First-principles data

At the HSE06 level, In on Al's site near the interface of Al2O3 on As-terminated In0.5Ga0.5As(001) (0.4 Å into the amorphous Al2O3 from interface 1, the upper As-terminated (001) face of In0.5Ga0.5As against Al2O3, at a site bonded to 4 O) (remark: one site in one model; a metastable level; includes a wider rearrangement of the stack; not converged with the cell's size; this method missed its lab check; includes rebonding) shows a vertical level above valence band of In0.5Ga0.5As (charge -1 to -2) of 0.61 eV, a relaxation energy after the vertical transition (charge -1 to -2) of 0.48 eV, a vertical level above valence band of In0.5Ga0.5As (charge -2 to -1) of -0.22 eV, a relaxation energy after the vertical transition (charge -2 to -1) of 0.35 eV and a mass-weighted displacement ΔQ between the charge states (-1/-2) of 5.4 amu^½ Å.
At the HSE06 level, an As vacancy in the interfacial region of pseudomorphic In₀.₅Al₀.₅As on In₀.₅Ga₀.₅As(001) (9.5 Å into the In0.5Ga0.5As from interface 2, at a site bonded to 2 Ga + 2 In) (remark: one site in one model; one charge is only metastable; not converged with the cell's size; this method missed its lab check; includes rebonding) shows a vertical level above valence band of In0.5Ga0.5As (charge 0 to -1) of 1.09 eV, a relaxation energy after the vertical transition (charge 0 to -1) of 0.41 eV, a vertical level above valence band of In0.5Ga0.5As (charge -1 to 0) of 0.39 eV, a relaxation energy after the vertical transition (charge -1 to 0) of 0.30 eV and a mass-weighted displacement ΔQ between the charge states (0/-1) of 8.0 amu^½ Å.